{"formula": "4Ha-niobium diselenide", "xc": "PBEsol+DMFT", "largest long-lived d-shell local moment in the paramagnetic state [Bohr magnetons]": 0.276, "largest instantaneous d-shell magnetic moment [Bohr magnetons]": 1.712, "mass enhancement factor": 1.196}
{"formula": "gamma′-tetracobalt nitride", "case": "P = 12 GPa", "xc": "PBEsol+DMFT", "largest long-lived d-shell local moment in the paramagnetic state [Bohr magnetons]": 1.661, "largest instantaneous d-shell magnetic moment [Bohr magnetons]": 1.887}